Computed values

When an O atom (bonded to 3 Zn; to 1 Ga and 3 Zn without the defect; 2.45 Å from the defect) at interstitial H (charge -1; as a hydroxyl; nearest metals Zn at 2.2 Å, Zn at 2.4 Å, Ga at 2.4 Å, Zn at 2.7 Å and Zn at 2.8 Å) in amorphous mixed oxide of indium, gallium and zinc in the atomic proportions 1:3:6 is calculated with HSE06 on r²SCAN geometries (remark: such values missed their lab check; a learned potential made the glass; metals trap two of the electrons, and in HSE06 such forms are almost never as stable as charge +1; includes a lasting rearrangement of the glass), the ¹⁷O NMR quadrupolar coupling parameter C_Q is 4.76 MHz. We ran r2SCAN meta-GGA on an O atom (neighbours Ga at 1.84 Å (which has 4 O), Zn at 1.87 Å (4 O), In at 2.19 Å (6 O); 2.65 Å from the defect) at an O vacancy (charge +2; the missing O was bonded to 2 In and 1 Zn; nearest metals In at 2.3 Å, In at 2.5 Å, Zn at 2.8 Å, Ga at 2.9 Å and Ga at 3.0 Å) in amorphous mixed oxide of indium, gallium and zinc in the atomic proportions 2:1:3 (remark: such values missed their lab check; a learned potential made the glass) and found that its ¹⁷O NMR quadrupolar coupling parameter C_Q is 5.14 MHz and its η (EFG) is 0.55. We ran LAK on r²SCAN geometries on an O atom (bonded to 2 In and 2 Ga; 3.50 Å from the defect) at an O vacancy (charge +2; the missing O was bonded to 1 In and 2 Ga; nearest metals Ga at 1.9 Å, In at 2.2 Å, Ga at 2.3 Å, Ga at 3.2 Å and Ga at 3.3 Å) in amorphous indium gallium oxide with an atomic In:Ga ratio of 1:5 (remark: such values missed their lab check; a learned potential made the glass) and found that its ¹⁷O NMR quadrupolar coupling parameter C_Q is 2.83 MHz. When an O atom (bonded to 2 In and 2 Ga; 2.82 Å from the defect) at an O vacancy with one H 3.5 Å away (charge -1; as H on metal; the missing O was bonded to 1 Ga and 3 Zn; the metals nearest to the vacant site are Zn at 1.5 Å, Ga at 1.7 Å, Zn at 2.0 Å, In at 3.3 Å and Ga at 3.5 Å) in amorphous mixed oxide of indium, gallium and zinc in the atomic proportions 3:2:1 is calculated with r2SCAN meta-GGA (remark: such values missed their lab check; a learned potential made the glass; metals trap two of the electrons, and in HSE06 such forms are almost never as stable as charge +1), the ¹⁷O NMR quadrupolar coupling parameter C_Q is 2.59 MHz and the η (EFG) is 0.40. We ran HSE06 on r²SCAN geometries on an O atom (bonded to 1 In and 3 Zn; 3.06 Å from the defect) at interstitial H (charge +1; as a hydroxyl; nearest metals Zn at 2.3 Å, Zn at 2.3 Å, Zn at 2.6 Å, In at 2.6 Å and In at 2.8 Å) in amorphous indium zinc oxide with an atomic In:Zn ratio of 1:1 (remark: such values missed their lab check; a learned potential made the glass) and found that its ¹⁷O NMR quadrupolar coupling parameter C_Q is 3.72 MHz. When an O atom (bonded to 2 In and 1 Ga at 1.94 to 2.09 Å) in amorphous mixed oxide of indium, gallium and zinc in the atomic proportions 1:2:1 (quenched, defect-free, sample ID 5) is calculated with r2SCAN meta-GGA (remark: such values missed their lab check; a learned potential made the glass), the ¹⁷O NMR quadrupolar coupling parameter C_Q is 5.65 MHz and the η (EFG) is 0.34. We ran HSE06 on r²SCAN geometries on an O atom (bonded to 3 Ga; 2.79 Å from the defect) at interstitial H (charge +1; as a hydroxyl; nearest metals Ga at 2.3 Å, Ga at 2.3 Å, Ga at 2.5 Å, Ga at 2.5 Å and Ga at 3.1 Å) in a-Ga2O3 (remark: such values missed their lab check; a learned potential made the glass) and found that its ¹⁷O NMR quadrupolar coupling parameter C_Q is 6.14 MHz. We ran HSE06 on r²SCAN geometries on an O atom (bonded to 1 In, 2 Ga and 1 Zn; to 1 In and 2 Ga without the defect; 2.96 Å from the defect) at an O vacancy holding one H (charge +1; as H on metal; the missing O was bonded to 2 Ga and 1 Zn; nearest metals Zn at 1.6 Å, Ga at 1.7 Å, Ga at 3.1 Å, Ga at 3.1 Å and Ga at 3.3 Å) in amorphous mixed oxide of indium, gallium and zinc in the atomic proportions 1:4:1 (remark: such values missed their lab check; a learned potential made the glass) and found that its ¹⁷O NMR quadrupolar coupling parameter C_Q is 4.84 MHz. When an O atom (of a hydroxyl; neighbours Zn at 2.04 Å (which has 5 O), In at 2.23 Å (5 O), In at 2.36 Å (6 O); H at 0.992 Å; 0.99 Å from the defect) at interstitial H (charge +1; as a hydroxyl; nearest metals Zn at 2.4 Å, In at 2.6 Å, Zn at 2.7 Å, In at 2.7 Å and In at 2.8 Å) in amorphous indium zinc oxide with an atomic In:Zn ratio of 5:1 is calculated with HSE06 on r²SCAN geometries (remark: such values missed their lab check; a learned potential made the glass), the ¹⁷O NMR quadrupolar coupling parameter C_Q is -4.38 MHz and the η (EFG) is 0.71. We ran r2SCAN meta-GGA on an O atom (bonded to 2 Ga and 2 Zn; to 1 Ga and 2 Zn without the defect; 2.84 Å from the defect) at an O vacancy holding one H (charge +1; as H on metal; the missing O was bonded to 3 Ga; nearest metals Ga at 1.9 Å, Ga at 2.4 Å, Ga at 2.8 Å, Zn at 2.9 Å and Zn at 3.4 Å) in amorphous gallium zinc oxide with an atomic Ga:Zn ratio of 1:1 (remark: such values missed their lab check; a learned potential made the glass; the sign means little, as η is near 1) and found that its ¹⁷O NMR quadrupolar coupling parameter C_Q is 1.30 MHz and its η (EFG) is 0.93. We ran r2SCAN meta-GGA on an O atom (bonded to 3 In and 1 Zn; to 2 In and 1 Zn without the defect; 2.77 Å from the defect) at an O vacancy holding one H (charge +1; as H on metal; the missing O was bonded to 2 In and 2 Zn; nearest metals In at 1.9 Å, Zn at 2.0 Å, Zn at 2.4 Å, In at 2.6 Å and Ga at 3.5 Å) in amorphous mixed oxide of indium, gallium and zinc in the atomic proportions 5:1:3 (remark: such values missed their lab check; a learned potential made the glass) and found that its ¹⁷O NMR quadrupolar coupling parameter C_Q is 1.96 MHz and its η (EFG) is 0.10. We ran r2SCAN meta-GGA on an O atom (of a hydroxyl; neighbours Zn at 1.95 Å (which has 4 O), Zn at 1.97 Å (4 O), Zn at 2.03 Å (4 O); H at 1.028 Å; 1.03 Å from the defect) at interstitial H (charge +1; as a hydroxyl; nearest metals Zn at 2.3 Å, Zn at 2.4 Å, Zn at 2.6 Å, Zn at 2.6 Å and Zn at 2.6 Å) in amorphous indium zinc oxide with an atomic In:Zn ratio of 1:2 (remark: such values missed their lab check; a learned potential made the glass) and found that its ¹⁷O NMR quadrupolar coupling parameter C_Q is -3.35 MHz and its η (EFG) is 0.79. We ran HSE06 on r²SCAN geometries on an O atom (bonded to 2 In and 1 Ga; 2.67 Å from the defect) at an O vacancy (charge +2; the missing O was bonded to 2 In and 2 Ga; nearest metals Ga at 2.3 Å, In at 2.4 Å, Ga at 2.4 Å, In at 2.4 Å and Ga at 3.3 Å) in amorphous indium gallium oxide with an atomic In:Ga ratio of 1:2 (remark: such values missed their lab check; a learned potential made the glass) and found that its ¹⁷O NMR quadrupolar coupling parameter C_Q is 4.41 MHz. When an O atom (bonded to 1 In and 3 Zn; 2.74 Å from the defect) at an O vacancy with one H 3.3 Å away (charge -1; as H on metal; the missing O was bonded to 2 In and 2 Zn; the metals nearest to the vacant site are In at 1.6 Å, Zn at 1.8 Å, Zn at 2.0 Å, Zn at 2.3 Å and Zn at 3.6 Å) in amorphous mixed oxide of indium, gallium and zinc in the atomic proportions 5:1:6 is calculated with HSE06 on r²SCAN geometries (remark: such values missed their lab check; a learned potential made the glass; it may ionize in a larger cell; metals trap two of the electrons, and in HSE06 such forms are almost never as stable as charge +1), the ¹⁷O NMR quadrupolar coupling parameter C_Q is -4.93 MHz. When an O atom (of a hydroxyl; neighbours In at 2.22 Å (which has 5 O), In at 2.30 Å (5 O), In at 2.44 Å (6 O); H at 0.975 Å; 0.98 Å from the defect) at two interstitial H from a split H2 (charge 0; as one H on metal and a hydroxyl; the metals nearest to either H are Zn at 1.7 Å, In at 2.1 Å, In at 2.6 Å, In at 2.8 Å and In at 2.9 Å) in amorphous indium zinc oxide with an atomic In:Zn ratio of 2:1 is calculated with HSE06 on r²SCAN geometries (remark: such values missed their lab check; a learned potential made the glass), the ¹⁷O NMR quadrupolar coupling parameter C_Q is -5.20 MHz and the η (EFG) is 0.40. We ran HSE06 on r²SCAN geometries on an O atom (bonded to 4 In; 2.63 Å from the defect) at an O vacancy holding one H (charge +1; as H on metal; the missing O was bonded to 4 In; nearest metals In at 2.3 Å, In at 2.4 Å, In at 2.5 Å, In at 2.6 Å and In at 3.5 Å) in a-In2O3 (remark: such values missed their lab check; a learned potential made the glass) and found that its ¹⁷O NMR quadrupolar coupling parameter C_Q is -1.70 MHz. We ran HSE06 on r²SCAN geometries on an O atom (bonded to 3 Ga and 1 Zn; 2.68 Å from the defect) at interstitial H (charge -1; as H on metal; nearest metals Ga at 1.6 Å, Ga at 2.4 Å, Zn at 3.0 Å, Zn at 3.2 Å and Zn at 3.3 Å) in amorphous gallium zinc oxide with an atomic Ga:Zn ratio of 1:2 (remark: such values missed their lab check; a learned potential made the glass; usually not the lowest form at this charge; includes a lasting rearrangement of the glass) and found that its ¹⁷O NMR quadrupolar coupling parameter C_Q is 3.71 MHz. When an O atom (bonded to 1 In and 2 Ga at 1.84 to 2.20 Å) in amorphous mixed oxide of indium, gallium and zinc in the atomic proportions 2:3:1 (quenched, defect-free, sample ID 7) is calculated with r2SCAN meta-GGA (remark: such values missed their lab check; a learned potential made the glass), the ¹⁷O NMR quadrupolar coupling parameter C_Q is 4.57 MHz and the η (EFG) is 0.31. When an O atom (bonded to 4 Zn; 3.12 Å from the defect) at an O vacancy (charge +2; the missing O was bonded to 4 Zn; nearest metals Zn at 2.2 Å, Zn at 2.2 Å, Zn at 2.3 Å, Zn at 2.6 Å and In at 2.9 Å) in amorphous indium zinc oxide with an atomic In:Zn ratio of 1:5 is calculated with LAK on r²SCAN geometries (remark: such values missed their lab check; a learned potential made the glass), the ¹⁷O NMR quadrupolar coupling parameter C_Q is 1.83 MHz. When an O atom (bonded to 2 In and 2 Zn; 2.83 Å from the defect) at an O vacancy holding one H (charge -1; as H on metal; the missing O was bonded to 1 Ga and 2 Zn; nearest metals Zn at 1.6 Å, Ga at 1.7 Å, Zn at 2.1 Å, Zn at 3.2 Å and Ga at 3.3 Å) in amorphous mixed oxide of indium, gallium and zinc in the atomic proportions 1:1:2 is calculated with r2SCAN meta-GGA (remark: such values missed their lab check; a learned potential made the glass; it may ionize in a larger cell; metals trap two of the electrons, and in HSE06 such forms are almost never as stable as charge +1), the ¹⁷O NMR quadrupolar coupling parameter C_Q is -3.40 MHz and the η (EFG) is 0.76. We ran HSE06 on r²SCAN geometries on an O atom (bonded to 1 Ga and 2 Zn at 1.81 to 1.95 Å) in amorphous gallium zinc oxide with an atomic Ga:Zn ratio of 1:5 (quenched, defect-free, sample ID 3) (remark: such values missed their lab check; a learned potential made the glass) and found that its ¹⁷O NMR quadrupolar coupling parameter C_Q is -4.77 MHz. We ran HSE06 on r²SCAN geometries on an O atom (bonded to 3 In and 1 Ga; 2.60 Å from the defect) at interstitial H (charge +1; as a hydroxyl; nearest metals In at 2.6 Å, In at 2.6 Å, In at 2.8 Å, Ga at 2.8 Å and Ga at 3.0 Å) in amorphous indium gallium oxide with an atomic In:Ga ratio of 2:1 (remark: such values missed their lab check; a learned potential made the glass) and found that its ¹⁷O NMR quadrupolar coupling parameter C_Q is -2.26 MHz. When an O atom (bonded to 2 Ga and 1 Zn; 2.68 Å from the defect) at an O vacancy (charge 0; the missing O was bonded to 2 In and 1 Zn; nearest metals In at 1.7 Å, In at 1.9 Å, Zn at 2.0 Å, Zn at 2.9 Å and Ga at 3.6 Å) in amorphous In-Ga-Zn oxide (In:Ga:Zn = 2:1:2) is calculated with HSE06 on r²SCAN geometries (remark: such values missed their lab check; a learned potential made the glass), the ¹⁷O NMR quadrupolar coupling parameter C_Q is 6.30 MHz. We ran LAK on r²SCAN geometries on an O atom (bonded to 3 In and 1 Ga; to 2 In and 1 Ga without the defect; 3.38 Å from the defect) at an O vacancy with one H 3.2 Å away (charge -1; as H on metal; the missing O was bonded to 1 In and 2 Ga; the metals nearest to the vacant site are In at 1.7 Å, Ga at 1.7 Å, Ga at 2.2 Å, Ga at 2.6 Å and Ga at 3.5 Å) in amorphous In-Ga oxide (In:Ga = 1:1) (remark: such values missed their lab check; a learned potential made the glass; metals trap two of the electrons, and in HSE06 such forms are almost never as stable as charge +1; includes a lasting rearrangement of the glass) and found that its ¹⁷O NMR quadrupolar coupling parameter C_Q is 3.21 MHz.